First-principles data

formula; case; method; remark; Ba local moment for q = 0 (PAW sphere) [μB]; Ba local moment for q = -1 (PAW sphere) [μB]
3C-carborundum; Ba on the Si site (BaSi); r2SCAN meta-GGA; the spin is unsure; 0.13; 0.08